r²SCAN predicts that intermetallic Ba2PtZn3Ga4 (No. 115) has a main component Vzz of the EFG tensor at Pt of 23.3 ×10²¹ V/m² and a ηQ(Pt) of 0.00.
r²SCAN gives intermetallic LaPtAl3 (No. 62) a main component Vzz of the EFG tensor at Pt of -6.42 ×10²¹ V/m² and a ηQ(Pt) of 0.53.
r2SCAN with HSE06 band edges gives Ru in an interstitial position in polar orthorhombic HfO2 (No. 29) (remark: further charges may be stable) a 300 K emission peak width (FWHM) for capture of a VBM hole by the +1 charge state of 0.80 eV.
r²SCAN predicts that the 193Ir Mössbauer spectrum of intermetallic ScIr2Ga2 (No. 127) has a ΔEQ(Ir) of -2.86 mm/s, a main component Vzz of the EFG tensor at Ir of -18.4 ×10²¹ V/m² and a ηQ(Ir) of 0.24.
r2SCAN with HSE06 band edges predicts that W incorporated on the Nb sublattice in fergusonite LuNbO4 (No. 15) has a donor level (+/0) above Ev of 4.01 eV, a donor level (+/0) below Ec of 1.21 eV, an acceptor level (0/-) above Ev of 4.74 eV and an acceptor level (0/-) below Ec of 0.49 eV.
r2SCAN + SOC predicts that Mg2Co2P (magnesium cobalt phosphide) (No. 127) has a Co orbital moment for magnetization along the c axis of 0.029 μB and a P orbital magnetic moment (spin quantization axis along a) of 0.003 μB.
r2SCAN + SOC gives CaVO2 (calcium vanadium oxide) (No. 166) a MCA constant of 0.11 MJ/m³ and a magnetic anisotropy energy (MAE) of 0.033 meV per magnetic atom.
HSE gives SrMn2AsN2 (No. 2) a computed energy gap of 0.67 eV.